FrRb4H5(100) slab (Immm), film 8.5 angstroms in thickness
functional: MVS
remark: doubtful
calculated lowest direct band-gap energy E_dir: 3.410 eV

In2Te5(II), ultrathin sheet, 1 layer thick
functional: HSE12
calculated lowest direct band-gap energy E_dir: 2.158 eV